Simulation summary

compound  case  method  remark  result
a free-standing (010) film of 2 cation layers cut from brookite (Pbca) TiO2  indexed on a 9.2 × 5.4 × 5.1 Å cell, bare  PBEsol on r²SCAN+rVV10 geometries  not checked against measurements; the film left that phase as it relaxed, and what it became depends on the search; these methods wrongly put other TiO2 phases below rutile  energy relative to the bulk rutile (P42/mnm) phase 533.3 meV per cation
single O adatom on clean α-Al2O3(0001)  -  transition-state theory on r²SCAN+rVV10  this method missed its lab check on barriers  rate per path of hopping in the easiest direction (25 °C) 3.9e-12 s⁻¹; rate per path of hopping in the easiest direction (100 °C) 3.2e-07 s⁻¹; rate per path of hopping in the easiest direction (250 °C) 0.13 s⁻¹; rate per path of hopping in the easiest direction (400 °C) 170 s⁻¹